Simulation summary

crystal; system; functional; remark; (φ_n^top − φ_n^bottom)/e at zero displacement field [V]
a shorted capacitor of polar (Pca21) Hf0.5Zr0.5O2 (001) between W(110) electrodes; 8 cation planes thick, ordered alloy, bcc W strained to fit the film, abrupt single-domain model, polarization counted from cubic fluorite, with 1/6 O added for each outermost cation at its top interface; LDA on r2SCAN+rVV10 geometries; "not checked against measurements; such voltages were far off in lab checks, mostly with the wrong sign"; -0.01